{"formula": "Al3Co2Cu2Ir", "sg": "Pmm2, orthorhombic", "xc": "DFT-PBEsol", "net spin moment [Bohr magnetons per atom]": 0.11}
{"formula": "Hf2S5TaTe", "sg": "P3m1, trigonal", "case": "Se atom occupying a S lattice site (site 4 of 5), 1 out of 20", "xc": "rVV10", "substitution energy [eV]": 0.68}
{"formula": "ordered ZrS0.5Se1.5", "sg": "Pmn21, orthorhombic", "case": "two-dimensional (2D) nanosheet, 4-layer-thick film", "xc": "r²SCAN+D3(BJ)", "theoretical direct band gap [eV]": 0.687}
{"formula": "PSSc2", "sg": "Pmmn, orthorhombic", "xc": "PET-OMAD-S (machine-learned potential)", "V/N [A^3/atom]": 17.6}
{"formula": "CuBSSe", "sg": "Cc", "xc": "PET-OMAD-S (machine-learned potential)", "remark": "without LO-TO splitting", "highest-frequency Γ mode without LO–TO splitting [cm⁻¹]": 629}
{"formula": "B3CV3", "sg": "Cmcm, orthorhombic", "xc": "DFT (r2SCAN)", "unit-cell parameter a [Å]": 3.006, "b [Å]": 26.73, "lattice parameter c [Å]": 2.957, "theoretical density [g/cc]": 5.515, "mean nearest-neighbour distance [Å]": 1.906, "min. internuclear distance [Å]": 1.712}
{"formula": "MgPd4Sn2", "sg": "R-3m, rhombohedral", "case": "(0001) surface plane, 14.5 Å thick layer", "xc": "r²SCAN+SOC", "E_surf [J/m^2]": 0.72}
{"formula": "Pt5Sc2Zn", "case": "(100)-oriented slab, roughly 8 angstroms thick, using the ordered phase's crystallographic axes, outermost platinum atoms replaced by rhodium", "xc": "hybrid DFT (HSE06)", "workfunction [eV]": 3.94}